Calculated properties

* non-crystalline In-Ga oxide of metal composition In:Ga = 1:2, Ga atom (neighbours O at 1.82, 1.88, 1.90 and 1.93 Å; H at 2.04 Å; nearest metal Ga at 2.87 Å; 2.04 Å from the defect) at interstitial H (charge 0; as H on metal; nearest metals Ga at 2.0 Å, Ga at 2.7 Å, Ga at 2.8 Å, Ga at 3.0 Å and Ga at 3.1 Å): LAK on r2SCAN geometries (remark: a learned potential made the glass; the isotropic part lacks core polarization; this form is never the stable one in HSE06) isotropic hyperfine parameter for ⁶⁹Ga -133 MHz, principal value of A(⁶⁹Ga) with the smallest magnitude -105 MHz, intermediate-magnitude principal component of the gallium-69 hyperfine interaction -146 MHz, principal ⁶⁹Ga hyperfine coupling constant of largest magnitude -148 MHz
* non-crystalline In-Ga oxide of metal composition In:Ga = 3:1, Ga atom (neighbours O at 1.83, 1.84 and 1.84 Å; nearest metal Ga at 2.92 Å; 1.72 Å from the defect) with the most spin in its sphere at an O vacancy (charge +1; the missing O was bonded to 1 In and 2 Ga; nearest metals Ga at 1.7 Å, Ga at 2.2 Å, In at 2.2 Å, In at 3.2 Å and Ga at 3.2 Å): LAK on r2SCAN geometries (remark: not checked against measurements; a learned potential made the glass; the isotropic part lacks core polarization; this form is never the stable one in HSE06) isotropic hyperfine parameter for ⁶⁹Ga 1708 MHz, principal value of A(⁶⁹Ga) with the smallest magnitude 1632 MHz, intermediate-magnitude principal component of the gallium-69 hyperfine interaction 1633 MHz, principal ⁶⁹Ga hyperfine coupling constant of largest magnitude 1859 MHz
* non-crystalline Ga-Zn oxide of metal composition Ga:Zn = 1:5, Ga atom (neighbours O at 1.83, 1.84 and 1.90 Å; nearest metal Zn at 2.72 Å; 1.83 Å from the defect) with the most spin in its sphere at an O vacancy (charge +1; the missing O was bonded to 1 Ga and 3 Zn; nearest metals Ga at 1.8 Å, Zn at 2.3 Å, Zn at 2.3 Å, Zn at 2.4 Å and Zn at 3.5 Å): HSE06 on r2SCAN geometries (remark: not checked against measurements; a learned potential made the glass; this method's Ga and In couplings were 30 to 70% too small in two measured radicals; the isotropic part lacks core polarization; this form is never the stable one in HSE06) isotropic hyperfine parameter for ⁶⁹Ga 1726 MHz, principal value of A(⁶⁹Ga) with the smallest magnitude 1656 MHz, intermediate-magnitude principal component of the gallium-69 hyperfine interaction 1658 MHz, principal ⁶⁹Ga hyperfine coupling constant of largest magnitude 1865 MHz
* amorphous Ga-Zn oxide (Ga:Zn = 1:1), Ga atom (neighbours O at 1.83, 1.85 and 1.92 Å; nearest metal Zn at 2.64 Å; 2.44 Å from the defect) with the most spin in its sphere at an O vacancy holding one H (charge 0; as H on metal; the missing O was bonded to 2 Ga and 2 Zn; nearest metals Zn at 1.9 Å, Zn at 2.0 Å, Ga at 2.4 Å, Ga at 2.4 Å and Zn at 3.1 Å): r2SCAN meta-GGA (remark: not checked against measurements; a learned potential made the glass; this method's Ga and In couplings were 30 to 70% too small in two measured radicals; the isotropic part lacks core polarization; this form is never the stable one in HSE06) isotropic hyperfine parameter for ⁶⁹Ga 1877 MHz, principal value of A(⁶⁹Ga) with the smallest magnitude 1813 MHz, intermediate-magnitude principal component of the gallium-69 hyperfine interaction 1817 MHz, principal ⁶⁹Ga hyperfine coupling constant of largest magnitude 2003 MHz
* amorphous form of Ga2O3, Ga atom (neighbours O at 1.91, 1.94, 1.94, 2.00 and 2.08 Å; nearest metal Ga at 2.84 Å; 5.34 Å from the defect) at interstitial H (charge 0; as a hydroxyl; nearest metals Ga at 2.2 Å, Ga at 2.6 Å, Ga at 2.7 Å, Ga at 2.7 Å and Ga at 2.7 Å): r2SCAN meta-GGA (remark: not checked against measurements; a learned potential made the glass; this method's Ga and In couplings were 30 to 70% too small in two measured radicals; the isotropic part lacks core polarization; this form is never the stable one in HSE06) isotropic hyperfine parameter for ⁶⁹Ga 92.9 MHz, principal value of A(⁶⁹Ga) with the smallest magnitude 90.3 MHz, intermediate-magnitude principal component of the gallium-69 hyperfine interaction 90.8 MHz, principal ⁶⁹Ga hyperfine coupling constant of largest magnitude 97.7 MHz
* reduced-density amorphous InGaZnO4 (ρ = 4.75 g cm⁻³), Ga atom (neighbours O at 1.81, 1.82 and 1.91 Å; nearest metal In at 3.10 Å; 1.69 Å from the defect) with the most spin in its sphere at an O vacancy (charge +1; the missing O was bonded to 2 In and 1 Ga; nearest metals Ga at 1.7 Å, In at 2.0 Å, In at 2.3 Å, Ga at 3.3 Å and Zn at 3.8 Å): LAK on r2SCAN geometries (remark: not checked against measurements; a learned potential made the glass; the isotropic part lacks core polarization; this form is never the stable one in HSE06) isotropic hyperfine parameter for ⁶⁹Ga 914 MHz, principal value of A(⁶⁹Ga) with the smallest magnitude 867 MHz, intermediate-magnitude principal component of the gallium-69 hyperfine interaction 871 MHz, principal ⁶⁹Ga hyperfine coupling constant of largest magnitude 1004 MHz
* amorphous multicomponent oxide with In, Ga and Zn cations in a mole ratio of 3:1:2, Ga atom (neighbours O at 1.85, 1.86 and 1.90 Å; nearest metal In at 3.03 Å; 1.81 Å from the defect) with the most spin in its sphere at an O vacancy (charge +1; the missing O was bonded to 2 In, 1 Ga and 1 Zn; nearest metals Ga at 1.8 Å, In at 2.2 Å, In at 2.6 Å, Zn at 2.7 Å and Ga at 3.7 Å): LAK on r2SCAN geometries (remark: not checked against measurements; a learned potential made the glass; it may ionize in a larger cell; the isotropic part lacks core polarization; this form is never the stable one in HSE06) isotropic hyperfine parameter for ⁶⁹Ga 2732 MHz, principal value of A(⁶⁹Ga) with the smallest magnitude 2658 MHz, intermediate-magnitude principal component of the gallium-69 hyperfine interaction 2658 MHz, principal ⁶⁹Ga hyperfine coupling constant of largest magnitude 2880 MHz
* non-crystalline Ga-Zn oxide of metal composition Ga:Zn = 5:1, Ga atom (neighbours O at 1.86, 1.87 and 1.87 Å; nearest metal Ga at 2.94 Å; 1.53 Å from the defect) with the most spin in its sphere at an O vacancy (charge +1; the missing O was bonded to 2 Ga and 1 Zn; nearest metals Ga at 1.5 Å, Zn at 2.3 Å, Ga at 2.4 Å, Ga at 3.0 Å and Zn at 3.5 Å): r2SCAN meta-GGA (remark: not checked against measurements; a learned potential made the glass; this method's Ga and In couplings were 30 to 70% too small in two measured radicals; the isotropic part lacks core polarization; this form is never the stable one in HSE06) isotropic hyperfine parameter for ⁶⁹Ga 2801 MHz, principal value of A(⁶⁹Ga) with the smallest magnitude 2716 MHz, intermediate-magnitude principal component of the gallium-69 hyperfine interaction 2717 MHz, principal ⁶⁹Ga hyperfine coupling constant of largest magnitude 2970 MHz
* amorphous multicomponent oxide with In, Ga and Zn cations in a mole ratio of 2:3:1, Ga atom (neighbours O at 1.82, 1.84 and 1.87 Å; nearest metal Zn at 3.10 Å; 1.91 Å from the defect) with the most spin in its sphere at an O vacancy (charge +1; the missing O was bonded to 2 In and 2 Ga; nearest metals Ga at 1.9 Å, In at 2.3 Å, Ga at 2.5 Å, In at 2.8 Å and In at 3.6 Å): HSE06 on r2SCAN geometries (remark: not checked against measurements; a learned potential made the glass; it may ionize in a larger cell; this method's Ga and In couplings were 30 to 70% too small in two measured radicals; the isotropic part lacks core polarization; this form is never the stable one in HSE06) isotropic hyperfine parameter for ⁶⁹Ga 1762 MHz, principal value of A(⁶⁹Ga) with the smallest magnitude 1696 MHz, intermediate-magnitude principal component of the gallium-69 hyperfine interaction 1697 MHz, principal ⁶⁹Ga hyperfine coupling constant of largest magnitude 1894 MHz
* amorphous multicomponent oxide with In, Ga and Zn cations in a mole ratio of 1:2:1, Ga atom (neighbours O at 1.82, 1.87, 1.89 and 1.89 Å; nearest metal Zn at 2.79 Å; 3.69 Å from the defect) at interstitial H (charge 0; as H on metal; nearest metals Zn at 1.6 Å, Ga at 2.6 Å, Zn at 3.2 Å, Ga at 3.4 Å and In at 3.4 Å): r2SCAN meta-GGA (remark: a learned potential made the glass; the structure isn't a minimum in HSE06; this method's Ga and In couplings were 30 to 70% too small in two measured radicals; the isotropic part lacks core polarization; this form is never the stable one in HSE06) isotropic hyperfine parameter for ⁶⁹Ga -38.0 MHz, principal value of A(⁶⁹Ga) with the smallest magnitude -35.2 MHz, intermediate-magnitude principal component of the gallium-69 hyperfine interaction -38.4 MHz, principal ⁶⁹Ga hyperfine coupling constant of largest magnitude -40.3 MHz
* non-crystalline In-Ga oxide of metal composition In:Ga = 1:5, Ga atom (neighbours O at 1.85, 1.88 and 1.90 Å; nearest metal Ga at 3.18 Å; 2.13 Å from the defect) with the most spin in its sphere at interstitial H (charge 0; as a hydroxyl; nearest metals Ga at 2.1 Å, Ga at 2.4 Å, In at 2.7 Å, Ga at 2.7 Å and Ga at 3.3 Å): r2SCAN meta-GGA (remark: not checked against measurements; a learned potential made the glass; this method's Ga and In couplings were 30 to 70% too small in two measured radicals; the isotropic part lacks core polarization; this form is never the stable one in HSE06) isotropic hyperfine parameter for ⁶⁹Ga 2869 MHz, principal value of A(⁶⁹Ga) with the smallest magnitude 2790 MHz, intermediate-magnitude principal component of the gallium-69 hyperfine interaction 2792 MHz, principal ⁶⁹Ga hyperfine coupling constant of largest magnitude 3025 MHz
* amorphous multicomponent oxide with In, Ga and Zn cations in a mole ratio of 1:3:2, Ga atom (neighbours O at 1.83, 1.87 and 1.87 Å; nearest metal Ga at 2.88 Å; 1.87 Å from the defect) with the most spin in its sphere at an O vacancy holding one H (charge 0; as H on metal; the missing O was bonded to 1 In and 2 Ga; nearest metals Ga at 1.6 Å, Ga at 1.9 Å, In at 2.5 Å, Zn at 3.3 Å and In at 3.5 Å): HSE06 on r2SCAN geometries (remark: not checked against measurements; a learned potential made the glass; it may ionize in a larger cell; this method's Ga and In couplings were 30 to 70% too small in two measured radicals; the isotropic part lacks core polarization; this form is never the stable one in HSE06) isotropic hyperfine parameter for ⁶⁹Ga 2528 MHz, principal value of A(⁶⁹Ga) with the smallest magnitude 2457 MHz, intermediate-magnitude principal component of the gallium-69 hyperfine interaction 2458 MHz, principal ⁶⁹Ga hyperfine coupling constant of largest magnitude 2670 MHz
* non-crystalline Ga-Zn oxide of metal composition Ga:Zn = 2:1, Ga atom (neighbours O at 1.81, 1.84, 1.89, 2.01 and 2.34 Å; nearest metal Zn at 2.86 Å; 4.71 Å from the defect) at an O vacancy (charge +1; the missing O was bonded to 2 Ga and 1 Zn; nearest metals Ga at 1.4 Å, Ga at 1.8 Å, Zn at 2.6 Å, Ga at 3.5 Å and Zn at 3.6 Å): HSE06 on r2SCAN geometries (remark: not checked against measurements; a learned potential made the glass; this method's Ga and In couplings were 30 to 70% too small in two measured radicals; the isotropic part lacks core polarization; this form is never the stable one in HSE06) isotropic hyperfine parameter for ⁶⁹Ga 62.1 MHz, principal value of A(⁶⁹Ga) with the smallest magnitude 58.7 MHz, intermediate-magnitude principal component of the gallium-69 hyperfine interaction 58.8 MHz, principal ⁶⁹Ga hyperfine coupling constant of largest magnitude 68.7 MHz
* non-crystalline Ga-Zn oxide of metal composition Ga:Zn = 1:2, Ga atom (neighbours O at 1.84, 1.84, 1.84 and 1.90 Å; nearest metal Zn at 2.99 Å; 3.62 Å from the defect) at an O vacancy holding one H (charge 0; as H on metal; the missing O was bonded to 3 Ga; nearest metals Ga at 1.7 Å, Ga at 1.9 Å, Ga at 2.1 Å, Zn at 2.6 Å and Zn at 3.4 Å): LAK on r2SCAN geometries (remark: not checked against measurements; a learned potential made the glass; it may ionize in a larger cell; the isotropic part lacks core polarization; this form is never the stable one in HSE06) isotropic hyperfine parameter for ⁶⁹Ga 70.6 MHz, principal value of A(⁶⁹Ga) with the smallest magnitude 67.8 MHz, intermediate-magnitude principal component of the gallium-69 hyperfine interaction 67.9 MHz, principal ⁶⁹Ga hyperfine coupling constant of largest magnitude 76.0 MHz
* amorphous In-Ga-Zn oxide (In:Ga:Zn = 1:4:1), Ga atom (neighbours O at 1.93, 1.96, 1.98 and 2.04 Å; nearest metal Ga at 2.81 Å; 1.82 Å from the defect) with the most spin in its sphere at an O vacancy (charge +1; the missing O was bonded to 1 In, 2 Ga and 1 Zn; nearest metals Ga at 1.8 Å, In at 2.3 Å, Zn at 2.7 Å, Ga at 2.8 Å and Zn at 3.2 Å): HSE06 on r2SCAN geometries (remark: not checked against measurements; a learned potential made the glass; this method's Ga and In couplings were 30 to 70% too small in two measured radicals; the isotropic part lacks core polarization; this form is never the stable one in HSE06) isotropic hyperfine parameter for ⁶⁹Ga 1832 MHz, principal value of A(⁶⁹Ga) with the smallest magnitude 1771 MHz, intermediate-magnitude principal component of the gallium-69 hyperfine interaction 1773 MHz, principal ⁶⁹Ga hyperfine coupling constant of largest magnitude 1950 MHz
* non-crystalline In-Ga oxide of metal composition In:Ga = 1:1, Ga atom (neighbours O at 1.86, 1.87 and 1.87 Å; nearest metal Ga at 2.80 Å; 1.91 Å from the defect) with the most spin in its sphere at an O vacancy (charge +1; the missing O was bonded to 1 In and 2 Ga; nearest metals Ga at 1.9 Å, Ga at 2.0 Å, In at 2.5 Å, In at 2.9 Å and Ga at 3.2 Å): r2SCAN meta-GGA (remark: not checked against measurements; a learned potential made the glass; it may ionize in a larger cell; this method's Ga and In couplings were 30 to 70% too small in two measured radicals; the isotropic part lacks core polarization; this form is never the stable one in HSE06) isotropic hyperfine parameter for ⁶⁹Ga 1320 MHz, principal value of A(⁶⁹Ga) with the smallest magnitude 1260 MHz, intermediate-magnitude principal component of the gallium-69 hyperfine interaction 1268 MHz, principal ⁶⁹Ga hyperfine coupling constant of largest magnitude 1431 MHz